Computed values

Within r2SCAN meta-GGA, the Ir Σ17(223) GB with interstitial H (site 2) and C (site 3) and substitutional N (loose site) and P (tight site) is found to have a GB segregation energy E_seg per defect of -1.10 eV, a grain boundary energy of -0.924 J/m², an excess volume of 1.22 Å and a RA of 1.061 fΩ m².
Within r2SCAN meta-GGA, a Σ5(210) Cu GB with S_Cu at the compressed site is found to have a GB segregation energy E_seg per defect of -1.27 eV, an excess volume of 1.36 Å and a RA of 0.8624 fΩ m².